DFT results

amorphous InGaZnO4 quenched at 270 K/ps, O atom (bonded to 1 In and 2 Ga; 3.42 Å from the defect) at an O vacancy (charge 0; the missing O was bonded to 1 In, 1 Ga and 2 Zn; nearest metals Ga at 1.5 Å, Zn at 1.8 Å, In at 2.3 Å, Zn at 2.6 Å and Ga at 3.4 Å); HSE06 on r2SCAN geometries (remark: such values missed their lab check; a learned potential made the glass; the structure isn't a minimum in HSE06; includes a lasting rearrangement of the glass); ¹⁷O C_Q 5.34 MHz